Calculated properties

Calculations on Ba2SrFeO6 in I4/m with GGA-PBEsol yield a density of states N(E) averaged over approximately E_F ± 0.4 eV of 0.513 states/eV per atom, a spin polarisation near the Fermi level of -54.76 % and a maximum atom-resolved spin moment of 2.278 μB.

With r2SCAN meta-GGA, we obtain for Ir3Ca5S12 in P-62m, No. 189 a density of states N(E) averaged over approximately E_F ± 0.4 eV of 0.636 states/eV per atom and a maximum zone-centre vibrational frequency of the computational cell of 346.9 cm-1.

Calculations on the (10-11) surface of Pt2PdIn4 in R-3m (3.6 Å film) with HISS (remark: doubtful: the k-mesh, or the interpolation on it, may be too coarse) yield a density of states N(E) averaged over approximately E_F ± 0.2 eV of 0.381 states/eV per atom.

Calculations on W4Nb5(110) surface in I4/mmm, No. 139 (13.7 Å thick layer) with GGA-PBEsol yield a γ_surf of 2.79 J/m^2.

With GGA-PBEsol, we obtain for a neutral Sb-on-Ag antisite in BaPdAgSb2 in P4/nmm (30-atom cell) a density of states N(E) averaged over approximately E_F ± 0.4 eV of 0.364 states/eV per atom.

With HSE06 hybrid DFT, we obtain for GaIrV(10-10) surface in P-62m, No. 189 (18.6 Å thick layer) (remark: doubtful: the cells may be in different spin or electronic states, so their differences needn't come from the stated change) a density of states N(E) averaged over approximately E_F ± 0.2 eV of 0.423 states/eV per atom.

Calculations on In3P2As(10-10) surface in P63mc, No. 186 (10.9 Å thick layer) with r2SCAN meta-GGA yield an average nearest-neighbor distance of 2.541 Å, an extent of the slab's atomic coordinates along the surface normal of 9.309 Å and a smallest interatomic separation of 2.448 Å.

Calculations on CuMgNaF6(11-20) surface in P312, No. 149 (7.7 Å thick layer) with r²SCAN+rVV10 (remark: doubtful: the run may have ended in a false, metastable or unconverged electronic or spin state) yield an EA of 7.58 eV.

Calculations on Si5C3(11-20) surface in P3m1, No. 156 (4.8 Å thick layer) with r2SCAN meta-GGA yield a γ_surf of 1.60 J/m^2.

Calculations on a neutral Ga-on-Se antisite in BaCu2GaSe4 in I-42m (32-atom cell, from the pure elements) with HSE06 hybrid DFT (remark: doubtful: it includes the strain energy of another functional's geometry) yield an E_form of 1.06 eV.

With GGA-PBEsol, we obtain for Ti2ZrHf6(10-10) surface in P6/mmm, No. 191 (16.8 Å thick layer) an electron work function of 3.46 eV.

With r2SCAN meta-GGA, we obtain for a substitutional tin impurity at the niobium site (SnNb) (site 1 of 2) in Nb3CoS6 in P6322, No. 182 (1/12 substitution) (remark: doubtful: a missing or small moment may come from starting with too little spin, or none) a density of states N(E) averaged over approximately E_F ± 0.4 eV of 0.463 states/eV per atom.